First-principles data

When a neutral P-on-In antisite (next to 1 As, 2 P and 1 Sb) in In4P2AsSb in Pmm2 (32-atom cell) is calculated with r2SCAN, the calculated widest gap near the Fermi level is 0.396 eV and the calculated gap between filled and empty levels is 0.396 eV.